Within MACE-MPA-0 (machine-learned potential), the point defect V_Co⁰ in RuCo2Al3 (P4/mmm, No. 123) (24 atoms per supercell, pure elements as reference) is found to have a formation energy E_f of 1.31 eV. Within GGA-PBEsol, the point defect K_i⁰ in KGeVCl6 (P312, No. 149) (27 atoms per supercell, pure elements as reference) is found to have a formation energy E_f of -1.97 eV. Within optB88-vdW, the point defect Ni_Au⁰ in ScNi4Au (F-43m, No. 216) (24 atoms per supercell, pure elements as reference) (remark: doubtful: it includes the strain energy of another functional's geometry) is found to have a formation energy E_f of 0.80 eV. Within LDA, the point defect V_S⁰ (site 4 of 4) in Sn4S6SeTe (Cm, No. 8) (24 atoms per supercell, pure elements as reference) (remark: doubtful: it includes the strain energy of another functional's geometry) is found to have a formation energy E_f of 1.50 eV. The point defect V_Ga⁰ (site 3 of 3) in Sr2ZnGa4Al3 (P-4m2, No. 115) (30 atoms per supercell, pure elements as reference) was studied in WC (remark: doubtful: it includes the strain energy of another functional's geometry), where its formation energy E_f equals 1.74 eV. The point defect C_As⁰ in Hf4InC2As (P-6m2, No. 187) (32 atoms per supercell, pure elements as reference) was studied in HSE (remark: doubtful: it includes the strain energy of another functional's geometry), where its formation energy E_f equals 3.10 eV. A neutral Ni vacancy (next to 12 Al) in Ni3Al8 (C2/m) (33-atom cell, Al-rich) was studied in r²SCAN (remark: doubtful: it includes the strain energy of another functional's geometry), where its formation energy E_f equals 0.55 eV. A neutral Ag vacancy (4-fold site) in CsAgCl3 (I4/mmm) (40-atom cell, from the pure elements) was studied in AM05 (remark: doubtful: it includes the strain energy of another functional's geometry), where its formation energy E_f equals 1.40 eV. The point defect Vac_Ti⁰ (next to 8 Si, 2 Ti and 2 V) in ZrTi3V2Si6 (Pm, No. 6) (24 atoms per supercell, pure elements as reference) was studied in GGA-PBEsol, where its formation energy E_f equals 2.12 eV. Within SCAN+rVV10, the point defect V_Se⁰ (next to 2 Hf and 1 Sn) in a sheet of HfSn2S2Se4 (27 atoms per supercell, pure elements as reference) (remark: doubtful: it includes the strain energy of another functional's geometry) is found to have a formation energy E_f of 1.74 eV. The point defect Pd_Au⁰ in Pd4Au (Immm, No. 71) (Pd-rich environment, 35 atoms per supercell) was studied in HSE (remark: doubtful: it includes the strain energy of another functional's geometry), where its formation energy E_f equals 0.00 eV. Within HSE, the point defect Nb_Ti⁰ in TiNb2 (I4/mmm, No. 139) (Nb-rich environment, 27 atoms per supercell) (remark: doubtful: it includes the strain energy of another functional's geometry) is found to have a formation energy E_f of -0.05 eV. Within optB86b-vdW, a neutral P interstitial in Y2RuNi3P4 (P-4m2) (30-atom cell, from the pure elements) (remark: doubtful: it includes the strain energy of another functional's geometry) is found to have a formation energy E_f of 3.22 eV. The point defect Sc_i⁰ in Mg2ScSbO6 (R3, No. 146) (40 atoms per supercell, pure elements as reference) was studied in HSE (remark: doubtful: it includes the strain energy of another functional's geometry), where its formation energy E_f equals 1.43 eV. The point defect V_Co⁰ in Co3Cu3S8 (R-3m, No. 166) (28 atoms per supercell, pure elements as reference) was studied in SOGGA (remark: doubtful: it includes the strain energy of another functional's geometry), where its formation energy E_f equals 3.04 eV. Within HSE, the point defect V_Y⁰ in SrYPt2P2 (P-3m1, No. 164) (24 atoms per supercell, pure elements as reference) (remark: doubtful: it includes the strain energy of another functional's geometry) is found to have a formation energy E_f of 5.93 eV.